First-principles data

Task: estimate the transition-state theory on rev-vdW-DF2//r²SCAN+rVV10 (no better than guessing on published processes) result for the initial uptake of tetrakis(dimethylamido)molybdenum with no inhibitor on bare Mo(110) vs. methylated a-SiO2 as a SiOCH model (2.8 nm⁻² Si-CH3, 1.4 nm⁻² OH) (precursor at 10 Pa) (remark: this method missed its lab check on sticking probabilities; first steps on ideal surfaces, not a film's selectivity; one patch of a glass that a learned potential made; the slab may have a lower form; this approach missed its lab check on selectivity; uptake on Mo(110) may be too high).
Answer: lg of the substrate-to-substrate uptake rate ratio, Mo(110) divided by SiOCH, T = 150 °C 0.0, lg of the substrate-to-substrate uptake rate ratio, Mo(110) divided by SiOCH, T = 250 °C 0.2 and lg of the substrate-to-substrate uptake rate ratio, Mo(110) divided by SiOCH, T = 350 °C 0.9